Crystal; Symmetry; Theory; Remark; Net magnetic moment [μB per atom]
cubic intermetallic YPt; Pm-3m; r2SCAN meta-GGA; -; 0.00
tetragonal cesium lithium niobium sulfide CsLi2NbS4; I-42m; r2SCAN meta-GGA; -; 0.00
monoclinic calcium lead uranium oxide CaPb2UO6; P21/c; r2SCAN+rVV10; -; 0.00
monoclinic Li4Mn3H2S6; C2; r2SCAN meta-GGA; -; 0.33
NaCoS2; C2/c; r2SCAN meta-GGA; the magnetic order is undecided; 0.00
orthorhombic rhodium iridium boride Rh6IrB3; Cmc21; r2SCAN meta-GGA; -; 0.00
YC2O4Br3; C2/m; r2SCAN+rVV10; -; 0.00
triclinic NaLi3TeO5; P-1; r2SCAN meta-GGA; -; 0.00
orthorhombic Sr2Mn2SbAs3; Imm2; r2SCAN meta-GGA; -; 0.00
tetragonal intermetallic GdInBi; P4/nmm; DFT (PBE); -; 0.00
CO2 phase V; -; DFT (PBE); -; 0.00
orthorhombic radium copper scandium selenide RaCuScSe3; Cmcm; HSE06 hybrid DFT; -; 0.00
orthorhombic tantalum vanadium oxide Ta2VO3; Imma; DFT (PBE); -; 0.00
Ta4WOsTe2; P4mm; r2SCAN+rVV10; the magnetic order is undecided; 0.02
cubic cesium vanadium chloride CsVCl3; Pm-3m; r2SCAN+rVV10; -; 0.00
tetragonal Ba2OSe; P4/nmm; r2SCAN meta-GGA; -; 0.00